With DFT (r2SCAN), we obtain for a Hf substitutional on Y in Y4SiSb2 [No. 122] (on 1 of 16 sublattice sites) a substitution energy of 1.4 eV. Calculations on a vanadium substitutional on Ge in beta-NaFeO2-type ZnGeN2 (on 1 of 8 sublattice sites) with PET-OMat-S (machine-learned potential) yield a substitution energy of -0.9 eV. With DFT (LDA), we obtain for a Tl substitutional on Sn in SnPdScLi [No. 216] (on 1 of 8 sublattice sites) (remark: doubtful: it includes the strain energy of another functional's geometry) a substitution energy of 1.1 eV. Calculations on a Zn substitutional on Nb in D022 Al3Nb (on 1 of 9 sublattice sites) with PET-OMAD-S (machine-learned potential) yield a substitution energy of 2.3 eV. Calculations on a Ga substitutional on Sn (next to 4 Ge) in Si3Ge2Sn [No. 8] (on 1 of 6 sublattice sites) with hybrid DFT (HSE06) (remark: doubtful: it includes the strain energy of another functional's geometry) yield a substitution energy of 0.0 eV. Calculations on a Ti substitutional on Ta in TaLa2KO6 [No. 146] (on 1 of 4 sublattice sites) with r2SCAN+D3(BJ)-ATM yield a substitution energy of 2.6 eV. With AM05, we obtain for Se substituting for S (next to 1 Mg and 3 Zn) in MgZn3S2Te2 [Pm] (1 in 8) (remark: doubtful: it includes the strain energy of another functional's geometry) a substitution energy of 0.1 eV. With r2SCAN+D3(BJ), we obtain for a Ga substitutional on Hg (site 1 of 3) in Zn2Hg3MgTe6 [No. 156] (on 1 of 9 sublattice sites) (remark: doubtful) a substitution energy of 0.2 eV.